Crystal; System; Method; Remark; Desorption energy of the gaseous product [eV]
hydroxylated (101) surface of α-cristobalite SiO₂, 4.9 OH nm⁻², all single silanols; "reaction O-Sb(OEt)2* + Sb(SiMe3)3 → O-Sb(OEt)(Sb(SiMe3)2)* + SiMe3(OEt) (ligand swap with a co-reactant; following O-H* + Sb(OEt)3 → O-Sb(OEt)2* + EtOH; the grafted Sb is bonded to one O of the surface), 1.63 nm² surface cell"; HSE06-D3(BJ)//r2SCAN+rVV10; "not checked against measurements; includes a rearrangement after desorption"; -0.22